- HCHO adsorbed on Al-terminated Al3Ti(110): detailed balance with unit sticking on r2SCAN+rVV10//rev-vdW-DF2 (remark: the same calculation in rev-vdW-DF2 missed its lab check on binding energies) log10 of the desorption rate constant in s⁻¹ at 200 °C 0.2, log10 of the desorption rate constant in s⁻¹ at 300 °C 3.1, log10 of the desorption rate constant in s⁻¹ at 400 °C 5.2
- CH3CN/Co(0001): detailed balance with unit sticking on r2SCAN+rVV10//rev-vdW-DF2 (remark: the same calculation in rev-vdW-DF2 missed its lab check on binding energies) log10 of the desorption rate constant in s⁻¹ at 200 °C -3.4, log10 of the desorption rate constant in s⁻¹ at 300 °C 0.1, log10 of the desorption rate constant in s⁻¹ at 400 °C 2.5
- HCN/Rh(111): detailed balance with unit sticking on RPBE//rev-vdW-DF2 (remark: the same calculation in rev-vdW-DF2 missed its lab check on binding energies) log10 of the desorption rate constant in s⁻¹ at 200 °C 8.8, log10 of the desorption rate constant in s⁻¹ at 300 °C 10.2, log10 of the desorption rate constant in s⁻¹ at 400 °C 11.1
- NiI2 adsorbed on the (111) facet of NiSi2 with Si as the terminating layer: detailed balance with unit sticking on r2SCAN+rVV10//rev-vdW-DF2 (remark: the same calculation in rev-vdW-DF2 missed its lab check on binding energies) log10 of the desorption rate constant in s⁻¹ at 200 °C -17.1, log10 of the desorption rate constant in s⁻¹ at 300 °C -11.2, log10 of the desorption rate constant in s⁻¹ at 400 °C -7.0
- CH3C(CH3)O adsorbate on the silicon-terminated (111) face of TiSi2 in the C54 structure: detailed balance with unit sticking on r2SCAN+rVV10//rev-vdW-DF2 (remark: the same calculation in rev-vdW-DF2 missed its lab check on binding energies) log10 of the desorption rate constant in s⁻¹ at 200 °C 6.2, log10 of the desorption rate constant in s⁻¹ at 300 °C 8.3, log10 of the desorption rate constant in s⁻¹ at 400 °C 9.8
- SiH2Cl2 on Ru/Si-terminated RuSi(110) (CsCl prototype): detailed balance with unit sticking on optB88-vdW//rev-vdW-DF2 (remark: the same calculation in rev-vdW-DF2 missed its lab check on binding energies; some starts fell apart, so it may be short-lived) log10 of the desorption rate constant in s⁻¹ at 200 °C 0.8, log10 of the desorption rate constant in s⁻¹ at 300 °C 3.6, log10 of the desorption rate constant in s⁻¹ at 400 °C 5.5
- POF3/Mo(110): detailed balance with unit sticking on optB88-vdW//rev-vdW-DF2 (remark: the same calculation in rev-vdW-DF2 missed its lab check on binding energies) log10 of the desorption rate constant in s⁻¹ at 200 °C -2.2, log10 of the desorption rate constant in s⁻¹ at 300 °C 1.0, log10 of the desorption rate constant in s⁻¹ at 400 °C 3.2
- RuF3 adsorbed on the (100) facet of RuAl with Al as the terminating layer: detailed balance with unit sticking on rev-vdW-DF2 (remark: this method missed its lab check on binding energies; some starts fell apart, so it may be short-lived) log10 of the desorption rate constant in s⁻¹ at 200 °C -49.9, log10 of the desorption rate constant in s⁻¹ at 300 °C -37.9, log10 of the desorption rate constant in s⁻¹ at 400 °C -29.5
- CoH(PF3)4 adsorbed on CoAl(110) exposing both Al and Co atoms: detailed balance with unit sticking on r2SCAN+rVV10//rev-vdW-DF2 (remark: the same calculation in rev-vdW-DF2 missed its lab check on binding energies; the slab's lower magnetic state isn't used) log10 of the desorption rate constant in s⁻¹ at 200 °C 11.6, log10 of the desorption rate constant in s⁻¹ at 300 °C 12.6, log10 of the desorption rate constant in s⁻¹ at 400 °C 13.2
- Al(CH3)2F adsorbed on Al/Rh-terminated RhAl(110): detailed balance with unit sticking on optB88-vdW//rev-vdW-DF2 (remark: the same calculation in rev-vdW-DF2 missed its lab check on binding energies) log10 of the desorption rate constant in s⁻¹ at 200 °C 1.2, log10 of the desorption rate constant in s⁻¹ at 300 °C 4.2, log10 of the desorption rate constant in s⁻¹ at 400 °C 6.2
- cyclo[C(CH2)CHCHCHCH] adsorbed on Si-terminated PtSi(011) (axes b < a < c): detailed balance with unit sticking on rev-vdW-DF2 (remark: this method missed its lab check on binding energies) log10 of the desorption rate constant in s⁻¹ at 200 °C -10.8, log10 of the desorption rate constant in s⁻¹ at 300 °C -5.7, log10 of the desorption rate constant in s⁻¹ at 400 °C -2.2
- CH3CH(CH3)CH3 adsorbed on Ru(10-15): detailed balance with unit sticking on optB88-vdW//rev-vdW-DF2 (remark: the same calculation in rev-vdW-DF2 missed its lab check on binding energies) log10 of the desorption rate constant in s⁻¹ at 200 °C 8.2, log10 of the desorption rate constant in s⁻¹ at 300 °C 9.5, log10 of the desorption rate constant in s⁻¹ at 400 °C 10.4
- Al(N(CH3)2)Br2 fragment on the aluminum/Sc-terminated Al3Sc(111) surface: detailed balance with unit sticking on optB88-vdW//rev-vdW-DF2 (remark: the same calculation in rev-vdW-DF2 missed its lab check on binding energies) log10 of the desorption rate constant in s⁻¹ at 200 °C -3.7, log10 of the desorption rate constant in s⁻¹ at 300 °C 0.1, log10 of the desorption rate constant in s⁻¹ at 400 °C 2.8
- Nb(CH3)3Cl2 adsorbed on the (10-12) facet of NbSi2 with Si as the terminating layer: detailed balance with unit sticking on rev-vdW-DF2 (remark: this method missed its lab check on binding energies) log10 of the desorption rate constant in s⁻¹ at 200 °C 4.0, log10 of the desorption rate constant in s⁻¹ at 300 °C 7.0, log10 of the desorption rate constant in s⁻¹ at 400 °C 9.1
- CHCCCH adspecies on the Si-terminated (011) surface of IrSi (cell axes b < a < c): detailed balance with unit sticking on RPBE//rev-vdW-DF2 (remark: the same calculation in rev-vdW-DF2 missed its lab check on binding energies) log10 of the desorption rate constant in s⁻¹ at 200 °C -2.2, log10 of the desorption rate constant in s⁻¹ at 300 °C 1.4, log10 of the desorption rate constant in s⁻¹ at 400 °C 4.0
- Al(C2H5)2Cp adsorbed on Al-terminated Al3Ta(110): detailed balance with unit sticking on r2SCAN+rVV10//rev-vdW-DF2 (remark: the same calculation in rev-vdW-DF2 missed its lab check on binding energies; some starts fell apart, so it may be short-lived) log10 of the desorption rate constant in s⁻¹ at 200 °C 9.2, log10 of the desorption rate constant in s⁻¹ at 300 °C 10.7, log10 of the desorption rate constant in s⁻¹ at 400 °C 11.7
- HF on (110)-oriented tetragonal MoSi2 with a mixed Mo/Si terminating layer: detailed balance with unit sticking on rev-vdW-DF2 (remark: this method missed its lab check on binding energies) log10 of the desorption rate constant in s⁻¹ at 200 °C 11.0, log10 of the desorption rate constant in s⁻¹ at 300 °C 11.5, log10 of the desorption rate constant in s⁻¹ at 400 °C 11.9
- CO adsorbed on NiAl(110) exposing both Al and Ni atoms: detailed balance with unit sticking on r2SCAN+rVV10//rev-vdW-DF2 (remark: the same calculation in rev-vdW-DF2 missed its lab check on binding energies) log10 of the desorption rate constant in s⁻¹ at 200 °C 0.7, log10 of the desorption rate constant in s⁻¹ at 300 °C 3.3, log10 of the desorption rate constant in s⁻¹ at 400 °C 5.0
- Cu(hfac)(cod) adsorbed on Al-terminated θ-CuAl2(001), cod: 1,5-cyclooctadiene, hfac: hexafluoroacetylacetonate: detailed balance with unit sticking on RPBE//rev-vdW-DF2 (remark: the same calculation in rev-vdW-DF2 missed its lab check on binding energies; a bond is so stretched that an adsorbate may be little more than its pieces; some starts fell apart, so it may be short-lived) log10 of the desorption rate constant in s⁻¹ at 200 °C 11.3, log10 of the desorption rate constant in s⁻¹ at 300 °C 12.7, log10 of the desorption rate constant in s⁻¹ at 400 °C 13.6
- WI4 adspecies on the Si termination of tetragonal WSi2(112): detailed balance with unit sticking on r2SCAN+rVV10//rev-vdW-DF2 (remark: the same calculation in rev-vdW-DF2 missed its lab check on binding energies; the surface itself rearranges; some starts fell apart, so it may be short-lived) log10 of the desorption rate constant in s⁻¹ at 200 °C -21.1, log10 of the desorption rate constant in s⁻¹ at 300 °C -14.3, log10 of the desorption rate constant in s⁻¹ at 400 °C -9.5
- 1,3-CHD/Ir(211), chd: 1,3-cyclohexadiene: detailed balance with unit sticking on optB88-vdW//rev-vdW-DF2 (remark: the same calculation in rev-vdW-DF2 missed its lab check on binding energies) log10 of the desorption rate constant in s⁻¹ at 200 °C -16.4, log10 of the desorption rate constant in s⁻¹ at 300 °C -10.4, log10 of the desorption rate constant in s⁻¹ at 400 °C -6.2
- cyclo[CH2CH2CH2CH2CH2](ads) on W(110): detailed balance with unit sticking on optB88-vdW//rev-vdW-DF2 (remark: the same calculation in rev-vdW-DF2 missed its lab check on binding energies) log10 of the desorption rate constant in s⁻¹ at 200 °C 9.3, log10 of the desorption rate constant in s⁻¹ at 300 °C 10.4, log10 of the desorption rate constant in s⁻¹ at 400 °C 11.2
- CH3C(CH2)OH adsorbed on NiSi(111) exposing both Ni and Si atoms: detailed balance with unit sticking on r2SCAN+rVV10//rev-vdW-DF2 (remark: the same calculation in rev-vdW-DF2 missed its lab check on binding energies) log10 of the desorption rate constant in s⁻¹ at 200 °C -3.1, log10 of the desorption rate constant in s⁻¹ at 300 °C 0.7, log10 of the desorption rate constant in s⁻¹ at 400 °C 3.3
- BH3 adsorbed on Ni(111): detailed balance with unit sticking on optB88-vdW//rev-vdW-DF2 (remark: the same calculation in rev-vdW-DF2 missed its lab check on binding energies) log10 of the desorption rate constant in s⁻¹ at 200 °C -5.6, log10 of the desorption rate constant in s⁻¹ at 300 °C -1.7, log10 of the desorption rate constant in s⁻¹ at 400 °C 1.0